First-principles data

WC gives IrB (space group Pnma) (remark: doubtful: it includes the strain energy of another functional's geometry) a relative total energy (P4/nmm phase taken as zero) of -11.52 meV per atom.

HSE12s predicts that cubic InBi (indium bismuthide) (space group F$\bar{4}$3m) (remark: doubtful: it includes the strain energy of another functional's geometry) has a relative total energy (P4/nmm phase taken as zero) of -55.23 meV per atom.

HSE06 gives Ta2Pd (space group Fmmm) (remark: doubtful: it includes the strain energy of another functional's geometry) a relative total energy (P4/nmm phase taken as zero) of 49.57 meV per atom.

HSE06 gives tetragonal TiAg$_{2}$ (space group I4/mmm) (remark: doubtful: it includes the strain energy of another functional's geometry) a relative total energy (P4/nmm phase taken as zero) of 91.20 meV per atom.

HSE06 predicts that rhombohedral BaZrN$_{2}$ (space group R$\bar{3}$m) (remark: doubtful: it includes the strain energy of another functional's geometry) has a relative total energy (P4/nmm phase taken as zero) of 196.8 meV per atom.

WC predicts that orthorhombic V$_{2}$Pd (space group Fmmm) (remark: doubtful: it includes the strain energy of another functional's geometry) has a relative total energy (P4/nmm phase taken as zero) of 26.74 meV per atom.

HSE06 gives orthorhombic HfTaSi (space group Ima2) (remark: doubtful: it includes the strain energy of another functional's geometry) a relative total energy (P4/nmm phase taken as zero) of 18.17 meV per atom.

LDA (VWN) gives tetragonal TaVGe (space group I4/mmm) (remark: doubtful: it includes the strain energy of another functional's geometry) a relative total energy (P4/nmm phase taken as zero) of 14.15 meV per atom.

SOGGA gives hexagonal LuSeF (space group P$\bar{6}$m2) (remark: doubtful: it includes the strain energy of another functional's geometry) a relative total energy (P4/nmm phase taken as zero) of 19.88 meV per atom.

WC predicts that tetragonal TiVGe (space group I4/mmm) (remark: doubtful: it includes the strain energy of another functional's geometry) has a relative total energy (P4/nmm phase taken as zero) of -1.17 meV per atom.